First-principles data

compound, space group, case, method, remark, result, experimental value
Ge3Si3C2, R3m, -, GFN1-xTB (tight binding), -, density of states within about 0.4 eV of the Fermi level 0.181 states/eV per atom, -
γ-Mg2SiO4, -, "Cu_Mg center, 1 out of 16", r2SCANh, -, calculated widest gap near the Fermi level 3.962 eV; calculated gap between filled and empty levels 0.000 eV; net spin moment of the cell 1 μB; largest spin moment on one atom 0.665 μB, "undoped Mg2SiO4 (forsterite, Pnma): band gap = 8.7 eV (300 K, normal-incidence specular reflectance)"
rhombohedral AlBiO3, "R3c, No. 161", "(11-20)-oriented surface, slab thickness = 5.4 Å", optB88-vdW, -, electron affinity 2.17 eV, -
tantalum niobium carbide TaNb2C3, "I4/mmm, No. 139", "neutral V_C center (next to 5 Nb and 1 Ta), calculated in a cell of 30 atoms", DFT-PBE, -, density of states within about 0.4 eV of the Fermi level 0.381 states/eV per atom, -
intermetallic Co2AgCu, "P4mm, No. 99", "(1 1 0)-oriented surface, slab thickness = 7.6 Å", DFT-r2SCAN, -, work function 4.50 eV, -
sphalerite-type CdTe, -, -, HSE06@PBE, -, calculated widest gap near the Fermi level 1.327 eV; calculated gap between filled and empty levels 1.327 eV, "band gap = 1.5 eV (sphalerite, at Γ)"
3C-SiC, -, "(1 1 0)-oriented surface, H-capped slab of thickness 9.2 Å", HSE06@PBE, -, calculated band gap 2.99 eV, "bulk SiC (3C, F-43m): band gap = 2.2 eV (298 K)"
SnZrS2Te2, "P3m1, No. 156", "La_Zr center, 1 out of 4", DFT-PBEsol, -, density of states within about 0.4 eV of the Fermi level 0.333 states/eV per atom, -
InGaAlP3, Cm, "neutral P vacancy (next to 1 Al, 2 Ga and 1 In), under +1.6% of biaxial strain in the (100) plane (on the ordered crystal's own axes), 36-atom cell", DFT-PBEsol, -, calculated gap between filled and empty levels 0.000 eV, -
intermetallic TiMo2, "Fmmm, No. 69", "(0 0 1)-oriented surface, slab thickness = 6.6 Å", DFT-PBEsol, -, mean distance to the nearest neighbour 2.649 Å; distance between the film's outermost nuclei 4.284 Å; shortest distance between two atoms 2.649 Å, -
tantalum niobium nitride Ta4Nb2N3, "Cm, No. 8", -, DFT-PBEsol, -, mean distance from N to its 6 nearest neighbours 2.146 Å, -
WSTe, "R3m, No. 160", "atomically thin sheet, 2L", DFT-HSE06, -, calculated band gap 0.55 eV, -
ZrMo3Se3Te5, Pm, "sheet, 1 layer", PBE+D3(BJ), doubtful, work function 5.19 eV, -
NiP2O6, "C2/c, No. 15", "neutral V_Ni center (site 2 of 2), calculated in a cell of 36 atoms", HSEsol, -, calculated widest gap near the Fermi level 2.121 eV; calculated gap between filled and empty levels 0.677 eV; net spin moment of the cell 6 μB; largest spin moment on one atom 1.938 μB, -
ordered Sc0.6In0.4N, "R-3m, No. 166", "neutral V_In center, 30-atom supercell, referenced to the pure elements", DFT-PBE, -, formation energy 4.47 eV, -
orthorhombic SiS2, "Ibam, No. 72", "In_Si center, 1 out of 16", PBE+D3(BJ), "doubtful: the moment doesn't fit the electron count, so bands are partly filled on this k-mesh", net spin moment of the cell 0.626 μB; largest spin moment on one atom 0.038 μB, -
ordered W0.25Mo0.75, "R-3m, No. 166", "(0001)-oriented surface, slab thickness = 4.5 Å", rSCAN, doubtful: it includes the strain energy of another functional's geometry, surface energy 3.25 J/m2, -
intermetallic PdZnAl4, "I422, No. 97", "(1 0 0)-oriented surface, slab thickness = 9.3 Å", WC, doubtful, density of states within about 0.2 eV of the Fermi level 0.330 states/eV per atom, -
Bi2Sb4Te9, C2/m, "sheet, 2 layers", DFT (LDA), -, ionization potential 5.04 eV, -
BiSb3Te6, "P1, No. 1", "neutral V_Te center (site 5 of 6), 30-atom supercell, referenced to the pure elements", r2SCAN+D3(BJ), -, formation energy 1.56 eV, -
BiSbSe2Te, "R3m, No. 160", "atomically thin sheet, 3L", PBE+D3(BJ), -, mean distance to the nearest neighbour 2.900 Å; height between the outermost atoms 26.46 Å; mean spacing of the layers 9.627 Å, -
ordered In0.8Ga0.2As, "Imm2, No. 44", "(1 0 0)-oriented surface, slab thickness = 4.3 Å", DFT-PBE, -, mean distance to the nearest neighbour 2.555 Å; distance between the film's outermost nuclei 2.843 Å; shortest distance between two atoms 2.433 Å, -
ordered Cd0.5Hg0.5S0.5Se0.5, "R3m, No. 160", "(11-20)-oriented surface, slab thickness = 8.5 Å", DFT (LDA), -, ionization potential 5.90 eV, -
Ga2AlAs3, Imm2, "Zn substituting for Ga, 1 in 10", PBE+D3(BJ), doubtful: it includes the strain energy of another functional's geometry, substitution energy 0.84 eV, -
ordered GaSe0.625S0.375, "P3m1, No. 156", "Si_Ga center (site 5 of 8), dopant: Si, 12.5%", r2SCAN+D3(BJ), doubtful, net spin moment of the cell 0.457 μB; largest spin moment on one atom 0.075 μB, -
intermetallic Au3In, "Pmmn, No. 59", "(1 0 0)-oriented surface, slab thickness = 9.4 Å", DFT (LDA), -, work function 5.19 eV, -
ordered In0.2Ga0.4Al0.4Sb0.2As0.8, "Cm, No. 8", -, DFT-PBE, -, energy of mixing from InGa2Al2Sb5 and InGa2Al2As5 in the Cm structure 12.48 meV/atom, -
indium gallium phosphide In2GaP3, "Imm2, No. 44", -, DFT-PBEsol, -, lattice constant a 4.044 Å; lattice constant b 12.15 Å; lattice constant c 5.741 Å; density 4.619 g/cm³; mean distance to the nearest neighbour 2.420 Å; shortest distance between two atoms 2.354 Å, -
TaB, Fm-3m, "(001) surface, 11.5 Å film", DFT-PBE, -, density of states within about 0.2 eV of the Fermi level 0.234 states/eV per atom, -
NaLiTa2O6, R3, -, DFT-PBE, doubtful: it includes the strain energy of another functional's geometry, formation energy -2.66 eV/atom, -
Bi3SbSe2Te4, "Cm, No. 8", -, SevenNet-0+D3(BJ) (machine-learned potential), -, lowest optical phonon at the zone centre (negative if imaginary) 28.83 cm⁻¹, -
copper aluminum selenide CuAlSe2, "Amm2, No. 38", "atomically thin sheet, 3L", LDA+SOC, -, density of states within about 0.2 eV of the Fermi level 0.202 states/eV per atom, -